First-principles data

DFT (r2SCAN) gives Ta5NbRu6 (Immm, orthorhombic) a 11 component of the elastic stiffness tensor in Voigt notation of 381 GPa, a 12 component of the elastic stiffness tensor in Voigt notation of 179 GPa, a 13 component of the elastic stiffness tensor in Voigt notation of 224 GPa, a 22 component of the elastic stiffness tensor in Voigt notation of 411 GPa, a 23 component of the elastic stiffness tensor in Voigt notation of 211 GPa and a 33 component of the elastic stiffness tensor in Voigt notation of 364 GPa. DFT (r2SCAN) predicts that YAgS2 (P-421m, tetragonal) has a 11 component of the elastic stiffness tensor in Voigt notation of 111 GPa, a 12 component of the elastic stiffness tensor in Voigt notation of 58.4 GPa, a 13 component of the elastic stiffness tensor in Voigt notation of 50.2 GPa, a 33 component of the elastic stiffness tensor in Voigt notation of 100 GPa, a 44 component of the elastic stiffness tensor in Voigt notation of 32.3 GPa and a 66 component of the elastic stiffness tensor in Voigt notation of 47.5 GPa. DFT (r2SCAN) predicts that YOF (Pnma, orthorhombic) has a 11 component of the elastic stiffness tensor in Voigt notation of 222 GPa, a 12 component of the elastic stiffness tensor in Voigt notation of 76.4 GPa, a 13 component of the elastic stiffness tensor in Voigt notation of 86.6 GPa, a 22 component of the elastic stiffness tensor in Voigt notation of 216 GPa, a 23 component of the elastic stiffness tensor in Voigt notation of 109 GPa and a 33 component of the elastic stiffness tensor in Voigt notation of 183 GPa. DFT (r2SCAN) predicts that BaSrLa4O8 (Pmc21) has a 11 component of the elastic stiffness tensor in Voigt notation of 207 GPa, a 12 component of the elastic stiffness tensor in Voigt notation of 75.4 GPa, a 13 component of the elastic stiffness tensor in Voigt notation of 67.2 GPa, a 22 component of the elastic stiffness tensor in Voigt notation of 139 GPa, a 23 component of the elastic stiffness tensor in Voigt notation of 30.9 GPa and a 33 component of the elastic stiffness tensor in Voigt notation of 90.0 GPa. DFT (r2SCAN) gives BaEr4Si5O17 (P21/m, monoclinic) a 11 component of the elastic stiffness tensor in Voigt notation of 203 GPa, a 12 component of the elastic stiffness tensor in Voigt notation of 90.3 GPa, a 13 component of the elastic stiffness tensor in Voigt notation of 94.5 GPa, a 22 component of the elastic stiffness tensor in Voigt notation of 170 GPa, a 23 component of the elastic stiffness tensor in Voigt notation of 76.3 GPa and a 33 component of the elastic stiffness tensor in Voigt notation of 260 GPa. DFT (r2SCAN) gives YPt3Al9 (R32, rhombohedral) a 11 component of the elastic stiffness tensor in Voigt notation of 239 GPa, a 12 component of the elastic stiffness tensor in Voigt notation of 81.2 GPa, a 13 component of the elastic stiffness tensor in Voigt notation of 59.3 GPa, a 33 component of the elastic stiffness tensor in Voigt notation of 271 GPa, a 44 component of the elastic stiffness tensor in Voigt notation of 75.9 GPa and a 14 component of the elastic stiffness tensor in Voigt notation of 0.1 GPa. DFT (r2SCAN) gives Sr4N2S (Cmcm, orthorhombic) a 44 component of the elastic stiffness tensor in Voigt notation of 28.6 GPa, a 55 component of the elastic stiffness tensor in Voigt notation of 22.5 GPa and a 66 component of the elastic stiffness tensor in Voigt notation of 29.8 GPa. r2SCAN+U predicts that Ca2ZnFeSi4O12 (C2) has a 46 component of the elastic stiffness tensor in Voigt notation of -0.5 GPa. DFT (r2SCAN) gives Lu2Ni21B6 (Fm-3m, cubic) a 11 component of the elastic stiffness tensor in Voigt notation of 333 GPa, a 12 component of the elastic stiffness tensor in Voigt notation of 170 GPa and a 44 component of the elastic stiffness tensor in Voigt notation of 92.5 GPa. DFT (r2SCAN) gives Ta3Ni2Pt3 (Immm, orthorhombic) a 44 component of the elastic stiffness tensor in Voigt notation of 134 GPa, a 55 component of the elastic stiffness tensor in Voigt notation of 129 GPa and a 66 component of the elastic stiffness tensor in Voigt notation of 109 GPa. r2SCAN+U gives Y2MnCrO6 (P21/c, monoclinic) (remark: elastically unstable) a 11 component of the elastic stiffness tensor in Voigt notation of 298 GPa, a 12 component of the elastic stiffness tensor in Voigt notation of 154 GPa, a 13 component of the elastic stiffness tensor in Voigt notation of 124 GPa, a 22 component of the elastic stiffness tensor in Voigt notation of 311 GPa, a 23 component of the elastic stiffness tensor in Voigt notation of 122 GPa and a 33 component of the elastic stiffness tensor in Voigt notation of 343 GPa. r2SCAN+rVV10 predicts that CaYAgSe3 (P21/m, monoclinic) has a 44 component of the elastic stiffness tensor in Voigt notation of 23.8 GPa, a 55 component of the elastic stiffness tensor in Voigt notation of 25.3 GPa, a 66 component of the elastic stiffness tensor in Voigt notation of 37.9 GPa, a 15 component of the elastic stiffness tensor in Voigt notation of -7.9 GPa, a 25 component of the elastic stiffness tensor in Voigt notation of 0.9 GPa and a 35 component of the elastic stiffness tensor in Voigt notation of 3.0 GPa. DFT (r2SCAN) gives YPdGe (Imm2, orthorhombic) a 44 component of the elastic stiffness tensor in Voigt notation of 48.4 GPa, a 55 component of the elastic stiffness tensor in Voigt notation of 63.0 GPa and a 66 component of the elastic stiffness tensor in Voigt notation of 45.7 GPa. DFT (r2SCAN) gives borohydride sodalite (Na4Al3Si3O12(BH4)) a 11 component of the elastic stiffness tensor in Voigt notation of 88.5 GPa, a 12 component of the elastic stiffness tensor in Voigt notation of 39.8 GPa and a 44 component of the elastic stiffness tensor in Voigt notation of 36.9 GPa. r2SCAN+U predicts that RbVO(PO4) (P212121) has a 11 component of the elastic stiffness tensor in Voigt notation of 72.6 GPa, a 12 component of the elastic stiffness tensor in Voigt notation of 18.9 GPa, a 13 component of the elastic stiffness tensor in Voigt notation of 21.3 GPa, a 22 component of the elastic stiffness tensor in Voigt notation of 50.6 GPa, a 23 component of the elastic stiffness tensor in Voigt notation of 39.2 GPa and a 33 component of the elastic stiffness tensor in Voigt notation of 60.2 GPa. DFT (r2SCAN) gives Ba2Ag2CuMgF14 (C2/c, monoclinic) a 46 component of the elastic stiffness tensor in Voigt notation of 9.0 GPa. DFT (r2SCAN) predicts that Ca2Au5Zn5 (Pmmm, orthorhombic) has a 44 component of the elastic stiffness tensor in Voigt notation of 31.4 GPa, a 55 component of the elastic stiffness tensor in Voigt notation of 31.4 GPa and a 66 component of the elastic stiffness tensor in Voigt notation of 29.6 GPa. DFT (r2SCAN) gives Zn7Ga4Al (P-3m1, trigonal) a 11 component of the elastic stiffness tensor in Voigt notation of 97.8 GPa, a 12 component of the elastic stiffness tensor in Voigt notation of 49.3 GPa, a 13 component of the elastic stiffness tensor in Voigt notation of 85.5 GPa, a 33 component of the elastic stiffness tensor in Voigt notation of 90.3 GPa, a 44 component of the elastic stiffness tensor in Voigt notation of 43.8 GPa and a 14 component of the elastic stiffness tensor in Voigt notation of -18.0 GPa. DFT (r2SCAN) predicts that SrY2Ir2 (I4/mmm, tetragonal) has a 11 component of the elastic stiffness tensor in Voigt notation of 108 GPa, a 12 component of the elastic stiffness tensor in Voigt notation of 59.6 GPa, a 13 component of the elastic stiffness tensor in Voigt notation of 65.9 GPa, a 33 component of the elastic stiffness tensor in Voigt notation of 156 GPa, a 44 component of the elastic stiffness tensor in Voigt notation of 19.8 GPa and a 66 component of the elastic stiffness tensor in Voigt notation of 44.8 GPa. r2SCAN+rVV10 predicts that As2Te3O11 (P-1, triclinic) has a 11 component of the elastic stiffness tensor in Voigt notation of 147 GPa, a 12 component of the elastic stiffness tensor in Voigt notation of 16.3 GPa, a 13 component of the elastic stiffness tensor in Voigt notation of 22.0 GPa, a 22 component of the elastic stiffness tensor in Voigt notation of 58.8 GPa, a 23 component of the elastic stiffness tensor in Voigt notation of 32.8 GPa and a 33 component of the elastic stiffness tensor in Voigt notation of 51.5 GPa. DFT (r2SCAN) gives Sr2Ir2CuSi3 (Amm2, orthorhombic) a 44 component of the elastic stiffness tensor in Voigt notation of 68.1 GPa, a 55 component of the elastic stiffness tensor in Voigt notation of 63.0 GPa and a 66 component of the elastic stiffness tensor in Voigt notation of 89.5 GPa. r2SCAN+rVV10 gives LaYBiTe (R3m, rhombohedral) a 11 component of the elastic stiffness tensor in Voigt notation of 102 GPa, a 12 component of the elastic stiffness tensor in Voigt notation of 30.9 GPa, a 13 component of the elastic stiffness tensor in Voigt notation of 47.3 GPa, a 33 component of the elastic stiffness tensor in Voigt notation of 84.6 GPa, a 44 component of the elastic stiffness tensor in Voigt notation of 51.5 GPa and a 14 component of the elastic stiffness tensor in Voigt notation of 22.9 GPa. DFT (r2SCAN) predicts that BaRhAuP (P4/nmm, tetragonal) has a 11 component of the elastic stiffness tensor in Voigt notation of 143 GPa, a 12 component of the elastic stiffness tensor in Voigt notation of 66.4 GPa, a 13 component of the elastic stiffness tensor in Voigt notation of 44.1 GPa, a 33 component of the elastic stiffness tensor in Voigt notation of 113 GPa, a 44 component of the elastic stiffness tensor in Voigt notation of 18.6 GPa and a 66 component of the elastic stiffness tensor in Voigt notation of 76.9 GPa. r2SCAN+U gives La2ZnMoO6 (P-1, triclinic) a 24 component of the elastic stiffness tensor in Voigt notation of -23.7 GPa, a 25 component of the elastic stiffness tensor in Voigt notation of -5.3 GPa, a 26 component of the elastic stiffness tensor in Voigt notation of -6.1 GPa, a 34 component of the elastic stiffness tensor in Voigt notation of -30.3 GPa, a 35 component of the elastic stiffness tensor in Voigt notation of -11.8 GPa and a 36 component of the elastic stiffness tensor in Voigt notation of 1.1 GPa. DFT (r2SCAN) gives Zr2Au2In (P4/mbm) a 11 component of the elastic stiffness tensor in Voigt notation of 196 GPa, a 12 component of the elastic stiffness tensor in Voigt notation of 89.2 GPa, a 13 component of the elastic stiffness tensor in Voigt notation of 125 GPa, a 33 component of the elastic stiffness tensor in Voigt notation of 151 GPa, a 44 component of the elastic stiffness tensor in Voigt notation of 64.3 GPa and a 66 component of the elastic stiffness tensor in Voigt notation of 67.3 GPa. r2SCAN+rVV10 predicts that C12H8FN3 (P-1) has a 11 component of the elastic stiffness tensor in Voigt notation of 24.9 GPa, a 12 component of the elastic stiffness tensor in Voigt notation of 6.9 GPa, a 13 component of the elastic stiffness tensor in Voigt notation of 8.9 GPa, a 22 component of the elastic stiffness tensor in Voigt notation of 19.8 GPa, a 23 component of the elastic stiffness tensor in Voigt notation of 4.2 GPa and a 33 component of the elastic stiffness tensor in Voigt notation of 43.4 GPa. DFT (r2SCAN) gives Sc2MgIr (P4/mmm) (remark: elastically unstable) a 11 component of the elastic stiffness tensor in Voigt notation of 80.5 GPa, a 12 component of the elastic stiffness tensor in Voigt notation of 114 GPa, a 13 component of the elastic stiffness tensor in Voigt notation of 63.3 GPa, a 33 component of the elastic stiffness tensor in Voigt notation of 69.8 GPa, a 44 component of the elastic stiffness tensor in Voigt notation of 66.6 GPa and a 66 component of the elastic stiffness tensor in Voigt notation of 40.0 GPa. DFT (r2SCAN) predicts that ZnTa2O6 (P321) has a 11 component of the elastic stiffness tensor in Voigt notation of 331 GPa, a 12 component of the elastic stiffness tensor in Voigt notation of 152 GPa, a 13 component of the elastic stiffness tensor in Voigt notation of 165 GPa, a 33 component of the elastic stiffness tensor in Voigt notation of 345 GPa, a 44 component of the elastic stiffness tensor in Voigt notation of 125 GPa and a 14 component of the elastic stiffness tensor in Voigt notation of 4.0 GPa. DFT (r2SCAN) gives RbZn(SO4)Cl (P21/c, monoclinic) a 46 component of the elastic stiffness tensor in Voigt notation of -4.9 GPa. DFT (r2SCAN) predicts that Cs2TeOF4 (Cmcm) has a 11 component of the elastic stiffness tensor in Voigt notation of 42.7 GPa, a 12 component of the elastic stiffness tensor in Voigt notation of 11.9 GPa, a 13 component of the elastic stiffness tensor in Voigt notation of 25.4 GPa, a 22 component of the elastic stiffness tensor in Voigt notation of 24.0 GPa, a 23 component of the elastic stiffness tensor in Voigt notation of 11.1 GPa and a 33 component of the elastic stiffness tensor in Voigt notation of 44.0 GPa. DFT (r2SCAN) gives Y4NiIn (F-43m, cubic) a 11 component of the elastic stiffness tensor in Voigt notation of 87.2 GPa, a 12 component of the elastic stiffness tensor in Voigt notation of 47.0 GPa and a 44 component of the elastic stiffness tensor in Voigt notation of 29.1 GPa. DFT (r2SCAN) predicts that Sr5Ga2Ge (I4/mcm, tetragonal) has a 11 component of the elastic stiffness tensor in Voigt notation of 41.5 GPa, a 12 component of the elastic stiffness tensor in Voigt notation of 24.6 GPa, a 13 component of the elastic stiffness tensor in Voigt notation of 20.6 GPa, a 33 component of the elastic stiffness tensor in Voigt notation of 40.3 GPa, a 44 component of the elastic stiffness tensor in Voigt notation of 19.8 GPa and a 66 component of the elastic stiffness tensor in Voigt notation of 23.2 GPa.